Calculated properties

- corundum (aluminium oxide), interstitial O adjacent to interstitial O (O(i)–O(i)), charge -1, spin 1/2, about C1 symmetry, nucleus: O with 3 Al at 1.82 to 1.92 Å and 1 O at 1.90 Å, part of the defect, 1.9 Å from the atom with the most spin: r2SCAN on HSE06 geometries (remark: this charge is never the stable one; in a test radical the isotropic part was over 25% off the all-electron value) isotropic hyperfine interaction with the oxygen-17 nucleus -76.6 MHz, ¹⁷O anisotropic hfi parameter (A∥ − a)/2 -76.3 MHz
- wet-etch step in which HF in water breaks the In-N bond of the InN cluster model In(OH)2(H2O)-NHIn(OH)2(H2O), 3 added explicit waters, c(etchant) = 1 mol/L, via initial addition of the new group to the metal: ωB97M-V/SMD//B3LYP-D4 (remark: this method missed its lab check; the metal has fewer neighbors than in many solids, so may react far more easily than its film; the metal may hold too few waters; ωB97M-V's barriers on metals are below measured ones; forms with a further bridge, which can be much lower, were left out) gas-phase electronic energy term in the Gibbs free energy barrier ΔG‡ at 25 °C 50.1 kJ mol⁻¹, solvation contribution to the Gibbs free energy of activation (implicit solvent, 25 °C) 23.7 kJ mol⁻¹, ΔZPVE term in ΔG‡ (25 °C) 0.1 kJ mol⁻¹, ΔH_therm contribution to ΔG‡(25 °C) -3.8 kJ mol⁻¹, activation entropy term −TΔS‡ at 25 °C 7.6 kJ mol⁻¹
- HfMoSi [No. 62], r2SCAN-optimized geometry with lattice parameters b < a < c: r2SCAN + SOC + Boltzmann transport with a constant mean free path (remark: the same calculation in r2SCAN missed its lab check) n_H(295 K) from the magnitude of the mean Hall coefficient 6.49 ×10²² cm⁻³, Hall mobility at 295 K normalized to a 1 nm mean free path 0.408 cm²/(V s)
- Ru(0001) with adsorbed CCH2OH: rev-vdW-DF2 (remark: this method missed its lab check) energy of formation from CH4(g), H2O(g) and H2(g) 1.68 eV
- the gas-phase dissociative electron attachment e⁻ + Ti(NH2) → Ti + NH2⁻: ωB97M-V//ωB97X-D3(BJ) (remark: not checked against measurements; a ground state's spin is unsure) thermochemical onset at 0 K 2.60 eV
- clean Si(001)-2×1, gain peak (mostly the Si-H stretch of SiH bonded to three Si) in the infrared difference spectrum (after less before, reacting groups only, field normal to the surface, 20 cm-1 line width) of the step Si2H6(g) → Si2H5* + H* (at the two atoms of one dimer (bare Si and bare Si)), 2.4 nm² cell: r2SCAN+rVV10 (remark: not checked against measurements; this method's intensities are noisy on Si and Ge, and weak ones by twofold or more; the product may have lower forms) height-matched single-line IR intensity gained per simulation cell 8.9 km/mol
- a free-standing (01-12) film of 8 cation layers cut from α (corundum, R-3c) Al2O3, indexed on a 4.8 × 4.8 × 13.0 Å cell, 2×2 cell, bare, doped with 1 Y for Al per 97 Å² cell, dopants in the outermost cation layer: PBEsol on r2SCAN+rVV10 geometries (remark: the same calculation in r2SCAN+rVV10 missed its lab check) dopant segregation energy E_seg referenced to the film's middle layers (negative when segregation is favoured) -2.249 eV per Y
- [Zn(OH)3(H2O)]⁻ = [Zn(OH)4]²⁻ + H⁺ (aqueous): PBE0-D3(BJ)/SMD//B3LYP-D4 with 12 explicit outer waters (remark: the same calculation in ωB97M-V/SMD missed its lab check; the method's mean absolute error on like measurements is 2.2 log units) acidity constant pK_a at 25 °C 11.1
- gaseous B(vinyl)⁻, doublet, anion of: vinylboron: ωB97X-D3(BJ) distance from the boron centre to a ligand carbon atom 1.477 Å
- gaseous As(OMe), name: methoxoarsenic: ωB97X-D3(BJ) As–O separation 1.770 Å
- Sc-doped tetragonal (P42/nmc) Hf0.5Zr0.5O2 with Sc on 6.25% of cation sites and compensating vacancies on 1.56% of O sites, lattice-matched to the polar phase's (001) plane under -2% biaxial strain, own minimum-energy orientation, cation disorder from a single Hf15Zr15Sc2O63 SQS: r2SCAN+rVV10 effective number of nearest neighbors of Sc 6.6, average first-shell bond length of Sc 2.147 Å, effective number of nearest neighbors of Hf 6.8, average first-shell bond length of Hf 2.129 Å, effective number of nearest neighbors of Zr 7.0, average first-shell bond length of Zr 2.153 Å
- an N dangling bond (backed by two Ga and one Al) near the interface of Si3N4 on the polar faces of Al0.25Ga0.75N, 1.0 Å into the Al0.25Ga0.75N from interface 2, the N face, (000-1), of Al0.25Ga0.75N against Si3N4, total charge 0, reaction: N• + H2 → N-H + H: RPBE (remark: one path at one site in one model; the bonds that change differ from those named; the released atom ends up bonded, not free; an end point may not be fully relaxed; the path dips below its end; not checked against measurements) final-state energy on the reaction path, measured from the unreacted neutral dangling bond and isolated H2 0.73 eV